{"formula": "SiMeCl3 adsorbed on hydroxylated monoclinic HfO2(-111), with 2.3 terminal OH and 2.3 bridging OH per nm²", "case": "0.76 intact molecules per nm²", "xc": "r2SCAN+rVV10", "remark": "at best metastable, as a reacted form is lower in r2SCAN+rVV10", "surface distortion energy [eV]": 1.40, "molecular deformation energy on adsorption [eV]": 2.90, "adsorbate-slab interaction energy, excluding deformation energies [eV]": -5.64, "nonlocal vdW term of the adsorption energy [eV]": -0.49}